* Ru3Rh2Co2 in C2/m: DFT (r2SCAN) density of states within about 0.2 eV of the Fermi energy 1.150 states/eV per atom, spin polarisation in the vicinity of the Fermi level -11.98 %, maximum atom-resolved spin moment 1.860 Bohr magnetons
* tetragonal BaLa2O2 in I4/mmm, no. 139: rSCAN (remark: doubtful: the average over energy may be far from the value at the Fermi level itself, and can even change the other way) density of states within about 0.2 eV of the Fermi energy 0.894 states/eV per atom
* orthorhombic Ba4Ga3Pb in Pmm2, no. 25, keeping the Ba4Ga3Ge lattice: WC density of states within about 0.2 eV of the Fermi energy 0.983 states/eV per atom
* rhombohedral Ba2AgAl in R3m, no. 160: DFT (r2SCAN) density of states within about 0.2 eV of the Fermi energy 0.764 states/eV per atom, mean magnitude of the group velocity on the Fermi surface 2.738 10⁵ m/s
* tetragonal LiFeSe2 in I4_1/amd, no. 141: DFT (r2SCAN) density of states within about 0.2 eV of the Fermi energy 0.391 states/eV per atom, spin polarisation in the vicinity of the Fermi level -19.22 %, maximum atom-resolved spin moment 3.008 Bohr magnetons
* rhombohedral Ir2CuAl4 in R-3m, no. 166: rMS-RPBEl density of states within about 0.2 eV of the Fermi energy 0.255 states/eV per atom
* trigonal ZnHg2SSe2 in P3m1, no. 156: HSE12s density of states within about 0.2 eV of the Fermi energy 0.283 states/eV per atom
* Lu3Ru2Zn4 in C2/m, on the lattice of La3Ru2Zn4: SG4 density of states within about 0.2 eV of the Fermi energy 0.588 states/eV per atom
* tetragonal MgMnSi in P4/nmm, no. 129: DFT (LDA) density of states within about 0.2 eV of the Fermi energy 0.496 states/eV per atom, spin polarisation in the vicinity of the Fermi level -18.76 %, maximum atom-resolved spin moment 2.081 Bohr magnetons
* monoclinic HfSnS4 in C2/m, no. 12, biaxially strained by +1.5% in the (100) plane: rev-vdW-DF2 density of states within about 0.2 eV of the Fermi energy 0.114 states/eV per atom, E_strain 4.183 meV atom⁻¹, avg. in-plane stress (+ = tension) 1.978 GPa
* tetragonal HfRh4In2Si in P4/mmm, no. 123, biaxially strained by -2% in the (001) plane: DFT (PBEsol) density of states within about 0.2 eV of the Fermi energy 0.425 states/eV per atom, avg. in-plane stress (+ = tension) -4.191 GPa
* orthorhombic PtGe3Ni2Si3 in Amm2, no. 38, under 4 GPa pressure: BLYP (remark: doubtful) density of states within about 0.2 eV of the Fermi energy 0.379 states/eV per atom
* tetragonal TiCuAl2 in P4/mmm, no. 123, keeping the TiPtAl2 lattice: mBEEF density of states within about 0.2 eV of the Fermi energy 0.489 states/eV per atom, mean magnitude of the group velocity on the Fermi surface 4.399 10⁵ m/s
* tetragonal Sr2WO4 in I4/mmm, no. 139, (100)-plane biaxial strain: +3%, cell clamped out of plane: vdW-DF3-opt2 density of states within about 0.2 eV of the Fermi energy 0.355 states/eV per atom, E_strain 22.77 meV atom⁻¹, avg. in-plane stress (+ = tension) 8.418 GPa
* orthorhombic Hf2B3 in Cmcm, no. 63: r²SCAN+rVV10 density of states within about 0.2 eV of the Fermi energy 0.263 states/eV per atom
* orthorhombic CrCo in Pnma, no. 62, under 20 GPa pressure: DFT (r2SCAN) density of states within about 0.2 eV of the Fermi energy 1.041 states/eV per atom
* orthorhombic WB4 in Immm, no. 71: hybrid DFT (HSE06) density of states within about 0.2 eV of the Fermi energy 0.063 states/eV per atom
* monoclinic PdTeI2 in P2_1/m, no. 11: rev-vdW-DF2 (remark: doubtful: this method may have relaxed the cell to another structure than the given one) density of states within about 0.2 eV of the Fermi energy 0.109 states/eV per atom
* tetragonal Nb4Mo in I4/m, no. 87: TM density of states within about 0.2 eV of the Fermi energy 1.173 states/eV per atom
* Sc3Co4Zn in R-3m, on the lattice of Sc3Rh4Zn: DFT (PBEsol) density of states within about 0.2 eV of the Fermi energy 0.632 states/eV per atom
* hexagonal VCrGaC in P6_3mc, no. 186: r²SCAN+rVV10 density of states within about 0.2 eV of the Fermi energy 0.684 states/eV per atom
* tetragonal RaMn2Bi2 in I4/mmm, no. 139: DFT (PBEsol) (remark: not the ground state) density of states within about 0.2 eV of the Fermi energy 0.914 states/eV per atom, spin polarisation in the vicinity of the Fermi level -45.34 %, maximum atom-resolved spin moment 3.753 Bohr magnetons, orbital contribution to the magnetic moment of the most magnetic element 0.089 Bohr magnetons
* orthorhombic Cu2SnTe3 in Imm2, no. 44, (010)-plane biaxial strain: +1.5%, cell clamped out of plane: optB88-vdW density of states within about 0.2 eV of the Fermi energy 0.245 states/eV per atom, E_strain 4.601 meV atom⁻¹, avg. in-plane stress (+ = tension) 1.449 GPa
* tetragonal Hf4ZrRh in P4/mmm, no. 123, +1% strain along [001], no Poisson relaxation: DFT (LDA) density of states within about 0.2 eV of the Fermi energy 1.046 states/eV per atom
* tetragonal CaAuCdGe2 in I-4m2, no. 119: DFT (PBEsol) density of states within about 0.2 eV of the Fermi energy 0.206 states/eV per atom
* cubic BaNbO3, (111)-plane biaxial strain: +1%, cell clamped out of plane: hybrid DFT (HSE06) density of states within about 0.2 eV of the Fermi energy 0.180 states/eV per atom
* monoclinic ordered CoSi0.5Ge0.5 in Cm, no. 8: DFT (PBEsol) density of states within about 0.2 eV of the Fermi energy 0.543 states/eV per atom
* orthorhombic Pt6Ag2Zn in Fmmm, no. 69: HISS density of states within about 0.2 eV of the Fermi energy 0.436 states/eV per atom
* monoclinic PtTaSe4 in C2/m, no. 12: DFT (LDA) density of states within about 0.2 eV of the Fermi energy 0.530 states/eV per atom
* orthorhombic Pb3Si2C3 in Fmm2, no. 42: DFT (r2SCAN) density of states within about 0.2 eV of the Fermi energy 0.569 states/eV per atom
* monoclinic Pd5Ag in C2/m, no. 12, biaxially strained by -1% in the (001) plane: DFT (LDA) density of states within about 0.2 eV of the Fermi energy 1.617 states/eV per atom, E_strain 3.148 meV atom⁻¹, avg. in-plane stress (+ = tension) -3.705 GPa
* orthorhombic La3CP in Cmcm, no. 63: r²SCAN-L density of states within about 0.2 eV of the Fermi energy 0.917 states/eV per atom